Simulation summary

[r²SCAN] CoTiZr in P21/m: interband ε2 (0.5 eV) = 87, interband ε2 (0.75 eV) = 66, interband ε2 (1 eV) = 41, interband ε2 (1.25 eV) = 31, interband ε2 (1.5 eV) = 31, interband ε2 (2 eV) = 22